## 4H-SiC [P63mc], Zn on Si's site, 4H polytype, charge -1, spin 1/2, on the hexagonal site of Si, about Cs symmetry, nucleus: C with 3 Si at 1.85 to 1.86 Å and 1 Zn at 2.17 Å, with the most spin
PBEsol on HSE06 geometries results
remark: a mean over unlike nuclei or directions
carbon-13 contact hyperfine coupling: 31.4 MHz
dipolar part of the ¹³C hyperfine interaction, (A∥ − A_iso)/2: 32.5 MHz
spin density integrated over the atom's Voronoi cell: 0.348 electrons